Computed values

r²SCAN predicts that LuRb2CsF6 (space group P21/c, no. 14) has an electronic permittivity of 2.08, a lowest optical vibration at Γ of 21 cm⁻¹ and a highest vibration at Γ, with the longitudinal shift of 480 cm⁻¹.
HSE06+D3 gives Mg2PoBr2 (space group R-3m) a formation energy of -1.23 eV per atom.
r2SCAN+rVV10 gives AlKH2F2 (space group P4/mmm, no. 123) a density of 2.29 g/cm³, an energy above competing phases of 55 meV/atom and a cohesive energy of 3.78 eV/atom.
r2SCAN+rVV10 predicts that Ga2TeS2 (space group I41md, no. 109) has a net magnetic moment of 0.00 μB per atom.